Relaxed structures from a DFT study of the reaction O-Al(iBu)2* + NH3 → O-Al(iBu)(NH2)* + isobutane (co-reactant's ligand exchange; following O-H* + Al(iBu)3 → O-Al(iBu)2* + isobutane; the grafted Al is bonded to one O and one OH of the surface) on α-cristobalite SiO2(101) with 4.9 single silanols per nm²

They can include metastable forms, forms that only their symmetry keeps from distorting, and reference structures, such as a clean host or a free molecule. Many lattices were held, and may come from another functional. Learned potentials proposed many of the starting structures, and made any amorphous part.

A slab (1 Al, 8 C, 36 H, 1 N, 64 O and 32 Si atoms), relaxed in r2SCAN+rVV10 with the first 40 atoms held:
142
Lattice="12.8567 0 0 -2.0524 12.6918 0 0 0 27.5" pbc="T T F"
H 7.08 2.814 6
H 3.353 5.987 6
H -0.375 9.16 6
H 8.755 12.333 6
H 1.73 0.184 6.474
H 10.859 3.357 6.474
H 7.132 6.53 6.474
H 3.405 9.703 6.474
O 5.86 1.102 7.332
O 2.133 4.275 7.332
O 11.262 7.448 7.332
O 7.535 10.621 7.332
Si 6.589 2.542 7.355
Si 2.862 5.715 7.355
Si -0.866 8.888 7.355
Si 8.264 12.061 7.355
Si 2.254 0.295 7.843
O 9.267 0.518 7.773
Si 11.383 3.467 7.843
O 5.539 3.691 7.773
Si 7.656 6.64 7.843
O 1.812 6.864 7.773
Si 3.929 9.813 7.843
O 10.941 10.037 7.773
O 0 2.816 7.898
O 9.129 5.989 7.898
O 5.402 9.162 7.898
O 1.675 12.335 7.898
Si 5.232 0.017 8.345
O 2.383 1.84 8.29
Si 1.505 3.19 8.345
O 11.512 5.013 8.29
Si 10.634 6.363 8.345
O 7.785 8.186 8.29
Si 6.907 9.536 8.345
O 4.058 11.358 8.29
O 7.806 2.577 8.414
O 4.078 5.75 8.414
O 0.351 8.923 8.414
O 9.481 12.096 8.414
Si 9.102 1.721 8.846
Si 5.38 4.894 8.85
O 10.411 2.669 8.869
O 6.683 5.848 8.866
Si 1.651 8.066 8.851
O 2.955 9.019 8.867
Si 10.777 11.24 8.854
O -0.773 12.192 8.868
O 5.247 0.615 9.849
O 1.536 3.809 9.835
O 10.684 6.993 9.83
O 6.951 10.174 9.823
O 8.857 1.16 10.338
O 5.192 4.322 10.349
O 1.459 7.47 10.34
O 10.547 10.698 10.361
O 9.27 5.257 11.201
O 5.522 8.473 11.218
Si 4.64 0.357 11.327
O 0.17 2.067 11.263
Si 0.915 3.507 11.287
Si 10.032 6.685 11.267
Si 6.297 9.896 11.268
O 1.784 11.647 11.327
O -0.163 4.662 11.649
O 8.994 7.862 11.636
O 5.274 11.09 11.618
O 3.644 1.581 11.692
Si 9.411 1.308 11.848
O 10.882 0.653 11.934
Si 5.714 4.518 11.87
Si 1.97 7.664 11.865
Si 11.072 10.81 11.887
O -0.31 10.189 12.015
O 7.182 3.875 12.068
O 3.446 7.042 12.07
O 9.573 2.862 12.29
Si 8.724 4.237 12.341
O 5.847 6.078 12.268
O 2.061 9.211 12.282
O 5.823 0.364 12.432
Si 12.386 1.052 12.354
O 2.076 3.556 12.405
O 11.189 6.665 12.401
Si 4.981 7.442 12.352
O 7.471 9.887 12.381
Si 1.214 10.591 12.432
O -1.7 12.35 12.415
Si -0.321 5.839 12.746
O 8.407 0.535 12.839
Si 3.419 2.741 12.799
O 4.682 3.749 12.842
O 0.943 6.831 12.807
Si 8.769 9.006 12.763
O 10.055 9.984 12.844
Si 5.102 12.202 12.791
O 12.484 1.707 13.842
O 8.903 4.954 13.801
O 5.125 8.141 13.817
H 12.346 2.657 13.946
O 1.337 11.172 13.895
H 9.766 4.84 14.216
O -0.541 5.078 14.184
H 6.023 8.208 14.171
O 8.426 8.299 14.19
O 5.017 11.487 14.238
O 3.124 2.137 14.276
H 8.69 7.375 14.283
H 4.671 10.587 14.259
H -0.492 9.178 14.525
H 3.817 1.631 14.729
H -1.184 12.145 14.744
H 1.656 0.852 14.974
H -0.112 5.465 14.953
H 2.008 8.652 14.962
H -1.035 7.657 15.232
N -0.554 12.62 15.389
C -0.744 8.687 15.472
H 5.103 0.837 15.554
H 1.517 7.064 15.551
Al 1.156 11.598 15.58
C 1.679 8.106 15.853
H 11.225 9.181 15.881
H 0.978 0.071 16.25
C 4.675 0.073 16.23
H 3.449 12.034 16.256
C 0.426 8.74 16.45
H 2.504 8.114 16.572
C 0.714 10.18 16.9
H 3.862 2.645 16.989
H 2.544 1.524 17.334
H 0.144 8.14 17.331
H 6.3 1.945 17.514
H -0.149 10.54 17.486
C 4.543 0.686 17.633
H 1.539 10.155 17.629
C 3.541 1.839 17.659
H 6.618 0.346 18.192
C 5.893 1.164 18.167
H 2.12 12.598 18.315
H 3.443 2.262 18.663
H 5.809 1.579 19.177

A slab (1 Al, 8 C, 36 H, 1 N, 64 O and 32 Si atoms), relaxed in r2SCAN+rVV10 with the first 40 atoms held:
142
Lattice="12.8567 0 0 -2.0524 12.6918 0 0 0 27.5" pbc="T T F"
H 7.08 2.814 6
H 3.353 5.987 6
H -0.375 9.16 6
H 8.755 12.333 6
H 1.73 0.184 6.474
H 10.859 3.357 6.474
H 7.132 6.53 6.474
H 3.405 9.703 6.474
O 5.86 1.102 7.332
O 2.133 4.275 7.332
O 11.262 7.448 7.332
O 7.535 10.621 7.332
Si 6.589 2.542 7.355
Si 2.862 5.715 7.355
Si -0.866 8.888 7.355
Si 8.264 12.061 7.355
Si 2.254 0.295 7.843
O 9.267 0.518 7.773
Si 11.383 3.467 7.843
O 5.539 3.691 7.773
Si 7.656 6.64 7.843
O 1.812 6.864 7.773
Si 3.929 9.813 7.843
O 10.941 10.037 7.773
O 0 2.816 7.898
O 9.129 5.989 7.898
O 5.402 9.162 7.898
O 1.675 12.335 7.898
Si 5.232 0.017 8.345
O 2.383 1.84 8.29
Si 1.505 3.19 8.345
O 11.512 5.013 8.29
Si 10.634 6.363 8.345
O 7.785 8.186 8.29
Si 6.907 9.536 8.345
O 4.058 11.358 8.29
O 7.806 2.577 8.414
O 4.078 5.75 8.414
O 0.351 8.923 8.414
O 9.481 12.096 8.414
Si 9.101 1.72 8.846
Si 5.38 4.894 8.848
O 10.411 2.668 8.869
O 6.683 5.849 8.864
Si 1.652 8.067 8.85
O 2.954 9.021 8.867
Si 10.775 11.239 8.852
O -0.773 12.188 8.869
O 1.562 3.794 9.84
O 10.688 6.981 9.837
O 6.974 10.18 9.817
O 5.22 0.616 9.854
O 8.841 1.161 10.337
O 5.198 4.324 10.344
O 1.467 7.481 10.346
O 10.523 10.679 10.347
O 9.281 5.231 11.203
O 5.521 8.473 11.177
Si 6.306 9.888 11.249
Si 4.63 0.375 11.345
O 0.163 2.073 11.26
Si 0.937 3.499 11.292
Si 10.038 6.66 11.274
O 1.767 11.664 11.35
O -0.128 4.68 11.617
O 8.999 7.836 11.645
O 5.28 11.079 11.589
Si 9.406 1.29 11.844
O 3.647 1.589 11.756
O 10.878 0.635 11.897
Si 5.713 4.531 11.864
Si 1.977 7.673 11.87
Si 11.054 10.796 11.87
O -0.33 10.155 11.968
O 7.177 3.873 12.067
O 3.457 7.066 12.083
O 5.87 6.097 12.246
Si 12.382 1.03 12.325
O 9.562 2.839 12.307
Si 8.72 4.219 12.345
Si 5 7.454 12.33
O 2.054 9.223 12.298
O 5.834 0.35 12.428
O 2.066 3.533 12.439
O 11.19 6.633 12.417
O 7.465 9.864 12.377
Si 1.175 10.583 12.405
O -1.693 12.338 12.37
Si -0.302 5.83 12.739
O 8.414 0.5 12.838
O 4.663 3.811 12.835
O 0.955 6.834 12.814
Si 8.767 8.987 12.761
O 10.049 9.97 12.838
Si 5.101 12.176 12.772
Si 3.437 2.755 12.878
O 12.452 1.66 13.826
O 8.895 4.944 13.804
O 5.18 8.179 13.784
H 12.301 2.606 13.936
O 1.217 11.154 13.89
H 6.082 8.185 14.137
H 9.755 4.833 14.226
O -0.524 5.088 14.188
O 8.418 8.283 14.19
H 4.849 10.462 14.166
O 4.977 11.419 14.198
H 8.684 7.359 14.281
O 3.363 2.249 14.387
H -0.513 9.034 14.578
H 2.724 1.57 14.778
H 0.211 5.136 14.807
H 1.03 0.503 14.876
H 2.046 8.82 14.977
H -0.85 7.477 15.326
N 1.805 0.382 15.523
H 4.517 0.418 15.454
C -0.687 8.538 15.541
Al 0.703 11.532 15.47
H 1.744 7.2 15.599
C 1.798 8.256 15.882
H 11.239 8.937 15.958
H 6.106 0.209 16.096
H 2.986 11.549 16.233
C 3.008 12.647 16.291
H 1.478 0.717 16.422
C 0.488 8.746 16.494
H 2.629 8.37 16.585
H 4.103 2.451 16.865
C 0.597 10.219 16.92
H 0.294 8.141 17.393
H -0.298 10.493 17.5
C 4.607 0.484 17.647
H 5.725 2.332 17.551
H 1.437 10.337 17.618
C 4.686 2.007 17.676
H 3.556 0.196 17.815
H 6.495 0.12 18.635
H 4.324 2.402 18.629
H 3.312 11.458 18.755
C 3.386 12.55 18.762
H 5.119 0.214 19.745

A slab (1 Al, 8 C, 36 H, 1 N, 64 O and 32 Si atoms), relaxed in r2SCAN+rVV10 with the first 40 atoms held:
142
Lattice="12.8567 0 0 -2.0524 12.6918 0 0 0 27.5" pbc="T T F"
H 7.08 2.814 6
H 3.353 5.987 6
H -0.375 9.16 6
H 8.755 12.333 6
H 1.73 0.184 6.474
H 10.859 3.357 6.474
H 7.132 6.53 6.474
H 3.405 9.703 6.474
O 5.86 1.102 7.332
O 2.133 4.275 7.332
O 11.262 7.448 7.332
O 7.535 10.621 7.332
Si 6.589 2.542 7.355
Si 2.862 5.715 7.355
Si -0.866 8.888 7.355
Si 8.264 12.061 7.355
Si 2.254 0.295 7.843
O 9.267 0.518 7.773
Si 11.383 3.467 7.843
O 5.539 3.691 7.773
Si 7.656 6.64 7.843
O 1.812 6.864 7.773
Si 3.929 9.813 7.843
O 10.941 10.037 7.773
O 0 2.816 7.898
O 9.129 5.989 7.898
O 5.402 9.162 7.898
O 1.675 12.335 7.898
Si 5.232 0.017 8.345
O 2.383 1.84 8.29
Si 1.505 3.19 8.345
O 11.512 5.013 8.29
Si 10.634 6.363 8.345
O 7.785 8.186 8.29
Si 6.907 9.536 8.345
O 4.058 11.358 8.29
O 7.806 2.577 8.414
O 4.078 5.75 8.414
O 0.351 8.923 8.414
O 9.481 12.096 8.414
Si 9.104 1.72 8.847
O 10.41 2.672 8.868
Si 5.38 4.895 8.852
O 6.683 5.849 8.865
Si 1.65 8.063 8.854
O 2.953 9.018 8.865
Si 10.777 11.238 8.853
O -0.775 12.193 8.867
O 5.234 0.638 9.841
O 1.546 3.819 9.826
O 10.671 7.009 9.822
O 6.934 10.181 9.823
O 8.889 1.143 10.34
O 1.455 7.453 10.337
O 10.545 10.676 10.35
O 5.21 4.331 10.359
O 9.26 5.306 11.223
O 5.493 8.497 11.222
Si 4.6 0.386 11.309
O 0.125 2.133 11.26
Si 0.891 3.562 11.27
Si 10.018 6.738 11.266
Si 6.279 9.912 11.268
O 1.756 11.673 11.293
O -0.153 4.75 11.591
O 8.98 7.92 11.621
O 5.256 11.108 11.63
O 3.604 1.612 11.679
Si 9.41 1.333 11.859
Si 5.714 4.545 11.885
Si 1.946 7.668 11.867
Si 11.075 10.827 11.874
O 10.878 0.68 12.032
O -0.319 10.187 12.017
O 7.183 3.923 12.123
O 3.425 7.053 12.091
O 2.059 9.228 12.229
Si 12.409 1.079 12.344
O 9.559 2.891 12.257
O 5.827 6.108 12.279
O -1.671 12.387 12.314
O 5.792 0.408 12.412
O 2.051 3.599 12.395
Si 8.735 4.277 12.366
O 11.179 6.757 12.394
Si 4.956 7.468 12.361
O 7.446 9.923 12.388
Si 1.209 10.602 12.401
Si -0.363 5.878 12.738
O 8.378 0.567 12.836
Si 3.397 2.783 12.778
O 4.672 3.766 12.844
O 0.918 6.855 12.825
Si 8.758 9.054 12.759
O 10.037 10.04 12.842
Si 5.066 12.246 12.765
O -0.249 1.842 13.784
O 8.968 4.96 13.829
O 5.123 8.184 13.819
O 1.376 11.198 13.849
H 9.883 4.944 14.147
O -0.714 5.127 14.146
H 6.019 8.184 14.184
O 8.412 8.35 14.187
H 4.741 10.607 14.247
O 4.891 11.562 14.236
O 3.21 2.181 14.284
H -0.351 4.239 14.256
H 8.757 7.461 14.334
H 2.336 1.811 14.469
H 12.42 1.312 14.57
H 9.634 12.145 14.827
H 1.313 0.036 14.889
H 2.141 8.532 14.895
H -0.264 8.855 15.144
H 4.367 0.976 15.277
H 3.458 12.472 15.341
H 0.081 7.156 15.489
H -1.689 10.454 15.623
Al 1.212 11.4 15.576
N 4.651 0.129 15.78
C 0.255 8.178 15.834
C 1.745 8.496 15.921
C 9.761 12.014 15.909
C -0.552 12.275 15.879
H 2.35 6.413 16.147
C -1.746 11.369 16.23
H 8.92 11.397 16.242
H 11.72 0.297 16.408
H 1.528 0.419 16.599
C 1.975 9.871 16.571
H 4.879 0.391 16.734
C 2.484 7.377 16.651
H 3.557 7.584 16.704
H 3.064 10.037 16.653
H -0.217 8.282 16.819
H 1.624 9.823 17.614
H 2.11 7.278 17.677
C -1.696 10.96 17.698
H 10.365 10.25 17.943
H -0.738 10.497 17.948
H -1.821 11.839 18.342

A slab (1 Al, 8 C, 36 H, 1 N, 64 O and 32 Si atoms), relaxed in r2SCAN+rVV10 with the first 40 atoms held:
142
Lattice="12.8567 0 0 -2.0524 12.6918 0 0 0 27.5" pbc="T T F"
H 7.08 2.814 6
H 3.353 5.987 6
H -0.375 9.16 6
H 8.755 12.333 6
H 1.73 0.184 6.474
H 10.859 3.357 6.474
H 7.132 6.53 6.474
H 3.405 9.703 6.474
O 5.86 1.102 7.332
O 2.133 4.275 7.332
O 11.262 7.448 7.332
O 7.535 10.621 7.332
Si 6.589 2.542 7.355
Si 2.862 5.715 7.355
Si -0.866 8.888 7.355
Si 8.264 12.061 7.355
Si 2.254 0.295 7.843
O 9.267 0.518 7.773
Si 11.383 3.467 7.843
O 5.539 3.691 7.773
Si 7.656 6.64 7.843
O 1.812 6.864 7.773
Si 3.929 9.813 7.843
O 10.941 10.037 7.773
O 0 2.816 7.898
O 9.129 5.989 7.898
O 5.402 9.162 7.898
O 1.675 12.335 7.898
Si 5.232 0.017 8.345
O 2.383 1.84 8.29
Si 1.505 3.19 8.345
O 11.512 5.013 8.29
Si 10.634 6.363 8.345
O 7.785 8.186 8.29
Si 6.907 9.536 8.345
O 4.058 11.358 8.29
O 7.806 2.577 8.414
O 4.078 5.75 8.414
O 0.351 8.923 8.414
O 9.481 12.096 8.414
Si 9.104 1.72 8.846
O 10.41 2.672 8.868
Si 5.38 4.895 8.851
O 6.682 5.85 8.865
Si 1.651 8.064 8.853
O 2.953 9.021 8.865
Si 10.778 11.237 8.854
O -0.775 12.193 8.867
O 5.225 0.617 9.85
O 1.54 3.825 9.826
O 10.671 7.012 9.82
O 6.938 10.186 9.82
O 8.88 1.146 10.338
O 1.465 7.453 10.335
O 5.212 4.329 10.357
O 10.554 10.674 10.352
O 9.247 5.316 11.216
O 5.474 8.517 11.209
Si 4.6 0.397 11.327
O 0.126 2.135 11.25
Si 0.885 3.567 11.27
Si 10.009 6.745 11.26
Si 6.271 9.925 11.26
O 1.74 11.695 11.372
O -0.167 4.745 11.602
O 8.974 7.933 11.607
O 5.256 11.13 11.614
O 3.618 1.64 11.673
Si 9.41 1.342 11.852
Si 5.715 4.559 11.881
Si 1.948 7.672 11.868
Si 11.069 10.832 11.881
O 10.875 0.685 12.012
O -0.327 10.191 12.048
O 7.179 3.929 12.13
O 3.427 7.059 12.103
O 9.559 2.901 12.247
O 2.056 9.231 12.228
Si 12.403 1.087 12.337
O 5.836 6.125 12.255
O -1.678 12.393 12.314
O 5.798 0.426 12.425
O 2.045 3.607 12.396
Si 8.733 4.285 12.362
O 11.167 6.762 12.391
Si 4.96 7.48 12.352
O 7.432 9.927 12.386
Si 1.2 10.593 12.452
Si -0.375 5.885 12.738
O 8.384 0.578 12.838
Si 3.399 2.804 12.777
O 4.664 3.8 12.846
O 0.908 6.858 12.809
Si 8.746 9.059 12.751
O 10.021 10.05 12.843
Si 5.074 12.257 12.761
O -0.271 1.856 13.771
O 8.972 4.97 13.824
O 5.153 8.192 13.809
O 1.361 11.116 13.931
H 9.889 4.954 14.14
O -0.727 5.165 14.161
H 6.057 8.189 14.158
O 8.393 8.341 14.172
H 4.798 10.594 14.228
O 4.907 11.555 14.224
O 3.231 2.19 14.28
H -0.337 4.295 14.306
H 8.733 7.449 14.31
H 2.37 1.799 14.48
H 12.454 1.318 14.563
H 1.241 0.018 14.766
H 1.456 8.486 14.799
H 9.627 12.06 14.879
H 2.794 7.369 15.116
H 4.451 0.975 15.215
H 3.484 12.421 15.313
C 2.068 8.04 15.586
Al 1.158 11.5 15.625
N 4.697 0.132 15.744
H 3.472 9.629 15.774
C -0.573 12.46 15.813
H -1.623 10.577 15.995
C 9.755 12.104 15.967
H 1.403 7.434 16.213
H 11.654 0.446 16.31
H 1.517 0.721 16.368
C 2.748 9.112 16.426
H 8.95 11.502 16.402
C -1.719 11.603 16.385
H 4.941 0.417 16.687
C 1.703 10.123 16.931
H 4.274 7.748 17.18
H 0.849 9.558 17.336
C 3.545 8.472 17.56
H 2.108 10.665 17.803
C -1.626 11.535 17.906
H 4.085 9.224 18.143
H 2.87 7.944 18.244
H -0.645 11.177 18.231
H 10.47 10.872 18.328
H -1.775 12.533 18.337

A slab (1 Al, 8 C, 36 H, 1 N, 64 O and 32 Si atoms), relaxed in r2SCAN+rVV10 with the first 40 atoms held:
142
Lattice="12.8567 0 0 -2.0524 12.6918 0 0 0 27.5" pbc="T T F"
H 7.08 2.814 6
H 3.353 5.987 6
H -0.375 9.16 6
H 8.755 12.333 6
H 1.73 0.184 6.474
H 10.859 3.357 6.474
H 7.132 6.53 6.474
H 3.405 9.703 6.474
O 5.86 1.102 7.332
O 2.133 4.275 7.332
O 11.262 7.448 7.332
O 7.535 10.621 7.332
Si 6.589 2.542 7.355
Si 2.862 5.715 7.355
Si -0.866 8.888 7.355
Si 8.264 12.061 7.355
Si 2.254 0.295 7.843
O 9.267 0.518 7.773
Si 11.383 3.467 7.843
O 5.539 3.691 7.773
Si 7.656 6.64 7.843
O 1.812 6.864 7.773
Si 3.929 9.813 7.843
O 10.941 10.037 7.773
O 0 2.816 7.898
O 9.129 5.989 7.898
O 5.402 9.162 7.898
O 1.675 12.335 7.898
Si 5.232 0.017 8.345
O 2.383 1.84 8.29
Si 1.505 3.19 8.345
O 11.512 5.013 8.29
Si 10.634 6.363 8.345
O 7.785 8.186 8.29
Si 6.907 9.536 8.345
O 4.058 11.358 8.29
O 7.806 2.577 8.414
O 4.078 5.75 8.414
O 0.351 8.923 8.414
O 9.481 12.096 8.414
Si 9.111 1.723 8.843
Si 10.776 11.237 8.849
O 10.409 2.682 8.864
Si 5.378 4.891 8.853
O 6.679 5.85 8.865
Si 1.649 8.065 8.854
O 2.955 9.018 8.867
O -0.774 12.189 8.867
O 1.539 3.845 9.816
O 10.672 7.018 9.818
O 6.9 10.169 9.832
O 5.248 0.616 9.85
O 8.962 1.141 10.34
O 5.202 4.291 10.344
O 1.447 7.48 10.347
O 10.522 10.661 10.333
O 0.168 2.124 11.234
O 9.189 5.369 11.206
Si 4.604 0.367 11.314
Si 0.898 3.57 11.264
Si 9.997 6.77 11.255
O 5.471 8.538 11.316
Si 6.265 9.949 11.297
O 1.772 11.647 11.315
O -0.16 4.742 11.611
O 8.986 7.979 11.598
O 3.602 1.591 11.66
O 5.275 11.173 11.665
Si 9.486 1.402 11.848
Si 11.084 10.823 11.843
Si 5.7 4.505 11.872
Si 1.931 7.666 11.882
O -0.32 10.142 11.942
O 10.938 0.761 12.123
O 7.177 3.897 12.113
O 3.405 7.036 12.094
O 9.606 2.971 12.194
O 5.811 6.078 12.218
O -1.611 12.381 12.247
Si 8.717 4.312 12.345
O 2.055 9.214 12.307
O 5.776 0.405 12.442
Si 12.5 1.085 12.371
O 2.071 3.623 12.375
O 11.154 6.752 12.388
Si 4.94 7.428 12.377
O 7.452 9.98 12.395
Si 1.176 10.585 12.403
Si -0.388 5.877 12.746
Si 8.759 9.098 12.747
O 8.415 0.671 12.81
Si 3.375 2.749 12.77
O 4.666 3.725 12.842
O 0.893 6.86 12.833
O 10.043 10.074 12.836
Si 5.111 12.346 12.768
O -0.12 1.757 13.837
O 8.937 4.977 13.816
O 5.081 8.011 13.893
O 1.24 11.195 13.862
H 9.847 4.959 14.15
H 0.796 1.741 14.158
O 2.972 2.116 14.213
O -0.748 5.162 14.167
H 5.987 8.14 14.208
O 8.378 8.386 14.162
H -0.362 4.294 14.333
O 5.03 11.733 14.286
H 8.812 7.552 14.374
H 3.479 1.388 14.593
H -1.271 8.865 14.646
H 5.838 11.867 14.79
H 3.324 9.042 14.932
H 3.897 10.544 15.156
N 3.214 9.869 15.519
Al 1.381 10.668 15.535
H -1.486 11.182 15.481
H 0.792 8.189 15.701
C -1.188 9.033 15.73
H 9.883 10.28 15.791
C 10.946 10.342 16.045
H 4.51 0.159 16.094
C 0.306 9.103 16.082
H 11.443 6.911 16.166
H 9.913 7.82 16.229
H 2.769 0.303 16.291
C 10.987 7.866 16.445
H 3.52 9.601 16.451
C 1.579 12.359 16.554
H 11.027 10.582 17.111
H 0.398 9.019 17.18
H 11.09 7.98 17.53
H 3.806 11.676 17.999
C 1.747 12.391 18.08
H 4.065 0.72 18.397
H 2.599 10.419 18.371
H 0.148 10.997 18.528
C 2.874 11.469 18.538
H -0.368 12.686 18.49
C 0.447 12.019 18.785
H 3.077 11.578 19.608
H 0.553 12.074 19.873

A slab (1 Al, 8 C, 36 H, 1 N, 64 O and 32 Si atoms), relaxed in r2SCAN+rVV10 with the first 40 atoms held:
142
Lattice="12.8567 0 0 -2.0524 12.6918 0 0 0 27.5" pbc="T T F"
H 7.08 2.814 6
H 3.353 5.987 6
H -0.375 9.16 6
H 8.755 12.333 6
H 1.73 0.184 6.474
H 10.859 3.357 6.474
H 7.132 6.53 6.474
H 3.405 9.703 6.474
O 5.86 1.102 7.332
O 2.133 4.275 7.332
O 11.262 7.448 7.332
O 7.535 10.621 7.332
Si 6.589 2.542 7.355
Si 2.862 5.715 7.355
Si -0.866 8.888 7.355
Si 8.264 12.061 7.355
Si 2.254 0.294 7.843
O 9.266 0.518 7.774
Si 11.383 3.467 7.843
O 5.539 3.691 7.774
Si 7.656 6.64 7.843
O 1.812 6.864 7.774
Si 3.929 9.813 7.843
O 10.942 10.037 7.774
O 0 2.816 7.898
O 9.129 5.989 7.898
O 5.402 9.162 7.898
O 1.675 12.335 7.898
Si 5.232 0.017 8.345
O 2.383 1.84 8.29
Si 1.505 3.19 8.345
O 11.512 5.013 8.29
Si 10.634 6.363 8.345
O 7.785 8.186 8.29
Si 6.907 9.536 8.345
O 4.058 11.358 8.29
O 7.806 2.577 8.414
O 4.078 5.75 8.414
O 0.351 8.923 8.414
O 9.48 12.096 8.414
Si 1.652 8.063 8.85
Si 9.106 1.718 8.856
O 10.406 2.677 8.866
Si 5.378 4.891 8.85
O 6.679 5.85 8.866
O 2.954 9.019 8.864
Si 10.787 11.239 8.851
O -0.779 12.205 8.863
O 5.217 0.707 9.802
O 1.503 3.85 9.816
O 10.632 7.008 9.829
O 6.916 10.179 9.827
O 5.196 4.293 10.341
O 1.464 7.442 10.327
O 10.653 10.642 10.349
O 8.936 1.13 10.357
Si 4.545 0.509 11.255
O -0.007 2.271 11.275
Si 0.815 3.667 11.257
O 9.159 5.401 11.29
Si 9.963 6.805 11.278
O 5.426 8.607 11.308
Si 6.222 10.013 11.271
O 1.706 11.791 11.252
O 3.543 1.733 11.599
O -0.18 4.902 11.571
O 8.961 8.036 11.612
O 5.236 11.251 11.566
Si 1.943 7.739 11.847
Si 9.392 1.371 11.895
Si 5.661 4.553 11.87
Si -1.715 10.927 11.873
O 3.4 7.1 12.134
O 2.084 9.315 12.092
O 10.858 0.764 12.208
O 9.506 2.947 12.219
O 7.12 3.93 12.166
O 5.806 6.134 12.16
O -0.268 10.334 12.23
O -1.646 12.511 12.159
O 5.75 0.577 12.335
Si 12.413 1.169 12.385
O 1.974 3.7 12.383
Si 8.666 4.314 12.397
O 11.117 6.851 12.413
Si 4.944 7.482 12.376
O 7.416 10.051 12.385
Si 1.313 10.708 12.417
Si -0.392 6.01 12.737
Si 8.76 9.208 12.702
Si 4.96 12.349 12.74
Si 3.303 2.851 12.752
O 4.585 3.837 12.843
O 0.871 7.01 12.824
O 10.033 10.191 12.815
O 8.347 0.596 12.868
O 1.755 11.276 13.824
O -0.177 1.759 13.879
O 8.903 4.929 13.886
O 5.212 8.036 13.884
O 4.653 11.616 14.138
H 0.752 1.779 14.16
O 2.903 2.196 14.18
H 9.822 4.934 14.189
O -0.731 5.295 14.164
O 8.42 8.594 14.193
H 6.048 7.749 14.267
H -0.189 4.546 14.434
H 9.035 7.946 14.553
H 2.498 8.393 14.633
H 3.544 1.685 14.697
H 7.554 11.664 14.716
H 5.92 11.166 14.776
H 7.279 10.055 15.006
Al 3.042 11.393 15.039
N 6.934 11.004 15.187
H 5.222 1.238 15.43
H 0.55 9.712 15.46
H 0.279 7.971 15.66
C 2.377 8.546 15.714
C 4.823 0.403 16.039
C 0.898 8.816 15.981
H 2.182 6.404 16.075
H 4.303 9.426 16.089
C 3.247 9.744 16.128
H 3.739 0.575 16.159
H 3.844 7.01 16.176
H 6.927 11.201 16.184
C 2.8 7.249 16.4
H 7.47 0.742 16.65
H 0.73 8.964 17.055
H 4.991 11.769 17.132
H 3.052 9.958 17.193
C 6.94 0.136 17.397
C 5.459 0.518 17.433
H 5.8 2.657 17.426
H 2.7 7.342 17.488
C 5.286 1.908 18.04
H 4.23 2.187 18.083
H 2.903 12.487 18.091
H 7.422 0.291 18.368
H 5.695 1.968 19.054

A slab (1 Al, 4 C, 26 H, 1 N, 64 O and 32 Si atoms), relaxed in r2SCAN+rVV10 with the first 40 atoms held:
128
Lattice="12.8567 0 0 -2.0524 12.6918 0 0 0 27.5" pbc="T T F"
H 7.08 2.814 6
H 3.353 5.987 6
H -0.375 9.16 6
H 8.755 12.333 6
H 1.73 0.184 6.474
H 10.859 3.357 6.474
H 7.132 6.53 6.474
H 3.405 9.703 6.474
O 5.86 1.102 7.332
O 2.133 4.275 7.332
O 11.262 7.448 7.332
O 7.535 10.621 7.332
Si 6.589 2.542 7.355
Si 2.862 5.715 7.355
Si -0.866 8.888 7.355
Si 8.264 12.061 7.355
Si 2.254 0.295 7.843
O 9.267 0.518 7.773
Si 11.383 3.467 7.843
O 5.539 3.691 7.773
Si 7.656 6.64 7.843
O 1.812 6.864 7.773
Si 3.929 9.813 7.843
O 10.941 10.037 7.773
O 0 2.816 7.898
O 9.129 5.989 7.898
O 5.402 9.162 7.898
O 1.675 12.335 7.898
Si 5.232 0.017 8.345
O 2.383 1.84 8.29
Si 1.505 3.19 8.345
O 11.512 5.013 8.29
Si 10.634 6.363 8.345
O 7.785 8.186 8.29
Si 6.907 9.536 8.345
O 4.058 11.358 8.29
O 7.806 2.577 8.414
O 4.078 5.75 8.414
O 0.351 8.923 8.414
O 9.481 12.096 8.414
Si 1.651 8.064 8.85
Si 9.107 1.719 8.856
O 10.407 2.676 8.866
Si 5.378 4.894 8.858
O 6.681 5.849 8.864
O 2.954 9.021 8.865
Si 10.783 11.236 8.857
O -0.776 12.197 8.863
O 5.223 0.676 9.82
O 1.507 3.844 9.815
O 10.641 7.003 9.826
O 6.939 10.19 9.817
O 1.461 7.455 10.331
O 8.927 1.144 10.364
O 5.19 4.352 10.371
O 10.607 10.65 10.353
O 0.021 2.217 11.248
O 5.442 8.53 11.199
Si 6.244 9.934 11.239
O 1.657 11.769 11.24
Si 4.506 0.481 11.253
Si 0.816 3.631 11.252
O 9.154 5.369 11.253
Si 9.952 6.782 11.262
O 5.209 11.144 11.547
O 3.548 1.725 11.596
O -0.203 4.851 11.555
O 8.94 8.004 11.577
Si 9.381 1.375 11.906
Si 5.622 4.576 11.919
Si 1.904 7.734 11.864
Si 11.062 10.891 11.895
O 2.031 9.311 12.142
O 10.847 0.795 12.217
O 7.091 3.968 12.2
O 3.375 7.133 12.162
O -0.334 10.291 12.201
O -1.699 12.467 12.219
O 9.445 2.94 12.278
O 5.75 6.147 12.298
O 5.714 0.478 12.357
Si 12.412 1.163 12.4
O 1.967 3.683 12.38
Si 8.644 4.337 12.403
O 11.099 6.809 12.403
Si 4.917 7.525 12.371
O 7.378 9.975 12.39
Si 1.226 10.696 12.4
Si 4.973 12.295 12.641
Si -0.419 5.954 12.726
Si 8.715 9.119 12.735
O 8.308 0.554 12.832
Si 3.275 2.813 12.789
O 0.84 6.965 12.812
O 9.976 10.123 12.827
O 4.561 3.809 12.862
O 5.163 8.299 13.797
O 1.622 11.299 13.814
O -0.147 1.822 13.856
O 8.91 5.016 13.861
H 0.784 1.801 14.144
O -0.753 5.214 14.139
O 8.352 8.392 14.148
H 4.886 10.571 14.139
O 4.552 11.485 14.063
O 2.903 2.113 14.181
H 9.828 4.984 14.171
H 6.063 8.218 14.151
H -0.317 4.374 14.322
H 8.747 7.529 14.323
H 3.628 1.558 14.678
H 1.537 8.824 14.789
H 5.608 1.365 14.956
Al 2.82 11.677 15.01
N 4.864 0.802 15.359
H 2.794 7.867 15.584
C 1.834 8.37 15.739
H 1.088 7.608 15.984
H 0.268 10.618 16.083
H 4.852 1.039 16.347
H 3.997 9.903 16.421
C 3.045 10.449 16.527
C 1.928 9.434 16.827
C 0.583 10.132 17.014
H -0.201 9.421 17.293
H 3.197 11.081 17.417
H 2.168 8.922 17.771
H 0.634 10.896 17.796
